Q: What does r2SCAN+rVV10 give for Sn2Pt2S3Se5 (Pm)?
A: The median optical transition energy is 3.274 eV.

Q: What does PBEsol give for ZrNiGe2 (No. 129)?
A: The ΔEf is -0.66 eV/atom.

Task: estimate the r²SCAN result for a 2D sheet of WMo2S6 (biaxial strain ε∥ = +4.5%).
Answer: hole effective mass (harmonic mean over directions) 1.619 m0, ΔE vs. the undeformed cell 61.40 meV/atom and mean in-plane stress (σxx + σyy)/2 (negative in compression) 6.843 N/m

Task: estimate the LDA result for Li2CdSn (No. 225).
Answer: bulk modulus B0 50 GPa